First-principles data

At the r²SCAN on HSE06 geometries level, a substitutional N impurity (N_Si) in elemental silicon-I (charge 0, spin 1/2, about C3v symmetry, nucleus: Si with 4 Si at 2.32 to 2.35 Å, 2.32 Å from the atom with the most spin, mean of 3 alike) shows a local spin population from Voronoi analysis of 0.022 electrons.
According to PBEsol on HSE06 geometries, a C vacancy (V_C) in 3C-carborundum in F-43m (3C polytype, charge +1, spin 1/2, about Cs symmetry, nucleus: Si with 4 C at 1.88 to 1.89 Å, 3.03 Å from the atom with the most spin, mean of 4 alike) (remark: not a gapped ground state in this method) has a local spin population from Voronoi analysis of 0.008 electrons.
At the HSE06 level, the H-Si pair (H_i–Si_N) in β-trisilicon tetranitride (charge +1, spin 1/2, on the N site with 3 Si at a mean 1.74 Å, about Cs symmetry, nucleus: Si with 1 H at 1.47 Å and 3 Si at 2.19 to 2.36 Å, part of the defect and with the most spin) (remark: this charge is never the stable one) shows a local spin population from Voronoi analysis of 0.379 electrons, a s contribution to the site's PAW-sphere spin magnetisation of 0.033 electrons, a spin-up minus spin-down p occupation in the atom's PAW sphere of 0.176 electrons and a d-orbital spin population in the atom's PAW sphere of 0.007 electrons.
At the DD-PBE0 on HSE06 geometries level, Hf-site In (In_Hf) in monoclinic hafnium dioxide in P2_1/c (charge +1, spin 1, about C1 symmetry, nucleus: In with 7 O at 2.08 to 2.50 Å, part of the defect, 2.21 Å from the atom with the most spin) (remark: a lower, rearranged state exists) shows a local spin population from Voronoi analysis of -0.002 electrons.